tetragonal Mg2PdSi2 (No. 127) | DFT-HSE06 | N(E) within ~0.2 eV of E_F: 0.259 states/eV per atom